Simulation summary

Q: What does r2SCAN+rVV10 give for Pu$_2$Cl$_8$F [P$\bar{1}$]?
A: The maximum spin moment within an atomic sphere is 3.63 μB.

Task: estimate the r²SCAN result for MnScAlS$_4$ [Imma].
Answer: maximum spin moment within an atomic sphere 4.32 μB and E(best non-AM order) − E(best AM order) -11 meV per magnetic atom

Task: estimate the r2SCAN+U result for K$_2$AcPuO$_6$ [P2$_1$/c].
Answer: maximum spin moment within an atomic sphere 1.28 μB and E(best non-AM order) − E(best AM order) -4.1 meV per magnetic atom

Task: estimate the r²SCAN result for WCrRuPt [Pmmm].
Answer: maximum spin moment within an atomic sphere 2.07 μB

Q: What does r2SCAN+U give for Mn$_3$OF$_5$ [Cmmm]?
A: The maximum spin moment within an atomic sphere is 4.25 μB.

Task: estimate the r²SCAN result for Ti8InSb2 [C2/m].
Answer: maximum spin moment within an atomic sphere 1.03 μB

Q: What does r2SCAN+rVV10 give for CaLaCo [C2/m]?
A: The maximum spin moment within an atomic sphere is 1.47 μB.

Q: What does r²SCAN give for MnPd9Sb2 [P4/mmm]?
A: The maximum spin moment within an atomic sphere is 4.27 μB.

Q: What does r2SCAN+U give for AuCrO4 [P21/m]?
A: The maximum spin moment within an atomic sphere is 0.13 μB.

Q: What does r²SCAN give for LaCo$_5$Si$_3$ [Cmcm]?
A: The maximum spin moment within an atomic sphere is 1.54 μB and the E(best non-AM order) − E(best AM order) is -56 meV per magnetic atom.

Q: What does r²SCAN give for Mn2Al5 [P63/mmc]?
A: The maximum spin moment within an atomic sphere is 2.51 μB and the E(best non-AM order) − E(best AM order) is -135 meV per magnetic atom.

Q: What does r2SCAN+rVV10 give for Rb$_2$OsCl$_6$ [I4/mmm]?
A: The maximum spin moment within an atomic sphere is 1.18 μB.